We ran DFT-r2SCAN on Ga7P3As4 (R3m) and found that its energy of formation is -0.5 eV per atom.

When CrMo₂CN₂ (#187) is calculated with DFT-PBEsol, the energy of formation is -0.5 eV per atom.

When La₂InGaO₆ (#12) is calculated with rVV10 (remark: doubtful: it includes the strain energy of another functional's geometry), the energy of formation is -2.8 eV per atom.

When Ti₂CoNiSi₂ (#26) is calculated with OFR2 (remark: doubtful: it includes the strain energy of another functional's geometry), the energy of formation is -0.8 eV per atom.

We ran MACE-MPA-0 (machine-learned potential) on TaW₂Mo₅ (#131) and found that its energy of formation is -0.1 eV per atom.

We ran DFT-HSE06 on Au₃Ag₂Sn₂ (#12) (remark: doubtful: it includes the strain energy of another functional's geometry) and found that its energy of formation is 0.0 eV per atom.

We ran DFT-HSE06 on HfZrNb2Sn2 (I4mm) (remark: doubtful: it includes the strain energy of another functional's geometry) and found that its energy of formation is -0.4 eV per atom.

We ran PET-OMat-S (machine-learned potential) on Hf3Ti5Si8 (Pm) and found that its energy of formation is -0.8 eV per atom.

When SbNbO₄ (#15) is calculated with DFT-r2SCAN, the energy of formation is -2.3 eV per atom.

When Pd₂Sn₂Te₇Se (#1) is calculated with DFT-r2SCAN (remark: doubtful: it includes the strain energy of another functional's geometry), the energy of formation is -0.2 eV per atom.

We ran DFT (LDA) on CdSn4Se5 (I4/m) (remark: doubtful: it includes the strain energy of another functional's geometry) and found that its energy of formation is -0.4 eV per atom.

When VPt₁₂Zn₃ (#123) is calculated with PET-OMat-S (machine-learned potential), the energy of formation is -0.4 eV per atom.

When HgGaSbTe (#160) is calculated with r²SCAN+D3(BJ), the energy of formation is -0.2 eV per atom.

When Pt₈Au (#71) is calculated with DFT-PBEsol, the energy of formation is 0.0 eV per atom.

When MgZnSe2 (Pmn21) is calculated with DFT-PBEsol, the energy of formation is -0.9 eV per atom.

We ran DFT-PBEsol on TaNb₃Zn₄ (#107) and found that its energy of formation is 0.1 eV per atom.

We ran r²SCAN+rVV10 on PtGeTe (#29) (remark: doubtful: it includes the strain energy of another functional's geometry) and found that its energy of formation is -0.5 eV per atom.

We ran SevenNet-l3i5 (machine-learned potential) on Hf₃Co₂PtGe₃ (#38) and found that its energy of formation is -0.7 eV per atom.

We ran mBEEF on C14 Laves phase ScRe₂ (remark: doubtful: it includes the strain energy of another functional's geometry) and found that its energy of formation is -0.4 eV per atom.

We ran DFT-r2SCAN on In₈Sn (#139) and found that its energy of formation is 0.0 eV per atom.

We ran DFT-r2SCAN on Zn₂Ge₂SbP₃ (#5) and found that its energy of formation is -0.2 eV per atom.

When V2CdBr6 (C2/m) is calculated with r²SCAN+D3(BJ) (remark: not the ground state), the energy of formation is -1.4 eV per atom.

We ran PET-OMAD-S (machine-learned potential) on Sc2CuSe (Cmcm) and found that its energy of formation is -1.0 eV per atom.

We ran SCAN on cassiterite (tin(IV) oxide) (remark: doubtful: it includes the strain energy of another functional's geometry) and found that its energy of formation is -1.9 eV per atom. In the lab, SnO2 (P42/mnm) shows a formation enthalpy of -138.8 kcal/mol, or -2.006 eV/atom (rutile).

We ran rMS-RPBEl on Sr₂Cu₂Zn (#71) (remark: doubtful: it includes the strain energy of another functional's geometry) and found that its energy of formation is -0.1 eV per atom.

We ran r²SCAN+rVV10+SOC on InGaAsSb (#17) (remark: doubtful: it includes the strain energy of another functional's geometry) and found that its energy of formation is -0.3 eV per atom.

When Ni₃Au₂CuSn₆ (#162) is calculated with SCAN+rVV10 (remark: doubtful: it includes the strain energy of another functional's geometry), the energy of formation is -0.2 eV per atom.

We ran BLYP on La₃Al₂Ga₂ (#71) and found that its energy of formation is -0.6 eV per atom.

When MgSnO₂ (#40) is calculated with r²SCAN+rVV10, the energy of formation is -2.0 eV per atom.

When Sc3AgIn2 (P-3m1) is calculated with PET-OMat-S (machine-learned potential), the energy of formation is -0.4 eV per atom.

When CdSnAsSb (#24) is calculated with DFT-PBEsol, the energy of formation is 0.0 eV per atom.

We ran DFT (LDA) on GeSbSe (C2/m) (remark: doubtful: it includes the strain energy of another functional's geometry) and found that its energy of formation is 0.0 eV per atom.